Calculated properties

Within ωB97X-D3(BJ), gaseous SiCl2BrI⁻ (doublet, anion of: bromodichloroiodosilane) is found to have a ∠Cl–Si–I of 99 degrees.